formula; symmetry; system; method; result; experiment
tetragonal LiBr; P42/mnm, no. 136; -; BLYP; "lowest zone-center optical phonon frequency (negative if imaginary) 28.44 cm⁻¹; average high-frequency dielectric constant 2.574; polarization-averaged long-wavelength refractive index 1.604; signed birefringence (nε − nω) 0.000"; LiBr (Fm-3m): electronic permittivity = 3.2 (from n squared), refractive index = 1.752 (long-wavelength limit, n infinity)
tetragonal CdZnGe2As4; I-4, no. 82; -; PET-OMat-S (machine-learned potential); lowest zone-center optical phonon frequency (negative if imaginary) 50.37 cm⁻¹; -
tetragonal Ag2WS4; I-42m, no. 121; +2% uniaxial strain along [100]; r²SCAN+rVV10; lowest zone-center optical phonon frequency (negative if imaginary) 47.27 cm⁻¹; -
tetragonal Zr3Se2; I4/mmm, no. 139; -; LDA; lowest zone-center optical phonon frequency (negative if imaginary) 84.39 cm⁻¹; -
monoclinic AgLiMgO2; C2/m, no. 12; -; PBEsol; lowest zone-center optical phonon frequency (negative if imaginary) 68.11 cm⁻¹; -
monoclinic TlCu3S2; C2/m, no. 12; -; PBEsol; lowest zone-center optical phonon frequency (negative if imaginary) 14.49 cm⁻¹; -
Ag2ScInS4; I-4; +2.4% shear strain between [001] and [100]; r2SCAN; "lowest zone-center optical phonon frequency (negative if imaginary) 31.80 cm⁻¹; average high-frequency dielectric constant 6.004; polarization-averaged long-wavelength refractive index 2.450"; -
Li3CoO4; Cmmm; on the lattice of Li3IrO4; r2SCAN; lowest zone-center optical phonon frequency (negative if imaginary) -32.04 cm⁻¹; -
matlockite-type BaFBr; P4/nmm, no. 129; -; PBEsol; "lowest zone-center optical phonon frequency (negative if imaginary) 73.54 cm⁻¹; direction-averaged lattice contribution to the thermal conductivity at room temperature 2.295 W/(m·K); basal-plane (⊥ c) lattice thermal conductivity at room temperature 2.538 W/(m·K); c-axis phonon thermal conductivity κph at room temperature 1.809 W/(m·K); average κL at room temperature (isotopically pure) 2.309 W/(m·K)"; -
hexagonal Mg4Pt2InAl; P-6m2, no. 187; -; HSE06; lowest zone-center optical phonon frequency (negative if imaginary) 62.00 cm⁻¹; -
tetragonal Pd2AuZn3; P4/mmm, no. 123; +1.5% biaxial strain in the (001) plane, other dimensions held; PBEsol; lowest zone-center optical phonon frequency (negative if imaginary) 56.20 cm⁻¹; -
Sr2SeI2; P-3m1; -; rVV10; lowest zone-center optical phonon frequency (negative if imaginary) 45.91 cm⁻¹; -